Calculated properties

crystal & system & functional & remark & result \\
\hline
amorphous-phase InGaZnO$_4$ & O atom (of a hydroxyl; neighbours Zn at 1.99 Å (which has 4 O), In at 2.18 Å (6 O), Zn at 2.31 Å (5 O); H at 0.978 Å; 0.98 Å from the defect) at interstitial H (charge +1; as a hydroxyl; nearest metals Zn at 2.3 Å, In at 2.5 Å, Zn at 2.6 Å, Ga at 2.6 Å and Zn at 2.8 Å) & LAK ΔSCF on r2SCAN geometries & a learned potential made the glass; without the cell's charged background, about 0.2 eV higher per unit of positive charge & core-level O 1s binding-energy shift (relative to its element's mean in the defect-free film) 1.38 eV \\
amorphous SiO$_2$ surface with OH at an areal density of 4.1 nm⁻² & O atom (in C7H6O; bonded to C, and to Si of the surface; accepting an H bond from O) of reacted benzaldehyde (inserted into a surface Si-O bond), 0.69 nm⁻² coverage & PBEsol ΔSCF on r2SCAN+rVV10 geometries & not checked against measurements; one small patch, and a learned potential made the glass; the surface is metastable, as it has a lower form; other products may be lower & core-level O 1s binding-energy shift (relative to O bonded to C in gaseous benzaldehyde) 0.95 eV \\